First-principles data

ZnAl2B28 (P1); r2SCAN+SOC (remark: The undoped crystal's own electrons and holes change the coefficient by 10 μV/K or more up to 10¹⁹ per cm³ at 900 K, and the second set's often at heavier doping and lower temperature too. Those values hang on the gap, and on giving electrons and holes the same relaxation time. r2SCAN usually makes a gap too narrow. HSE06 gives these bands a gap of 1.27 eV); intrinsic Seebeck coefficient at 600 K -39 μV K⁻¹; intrinsic Seebeck coefficient at 900 K -36 μV K⁻¹
Gd3MgAlS7 (P6_3), 300 K; r²SCAN; lattice thermal conductivity 1.9 W/(m·K); isotopically pure lattice thermal conductivity 2.0 W/(m·K); lattice thermal conductivity at a crystallite size of 100 nm 1.3 W/(m·K); thermal diffusivity α (lattice only) 1.1 mm²/s; constant-volume heat capacity 1.75 MJ/(m³ K); mode-heat-capacity-weighted average anharmonic linewidth as a percentage of frequency 2.0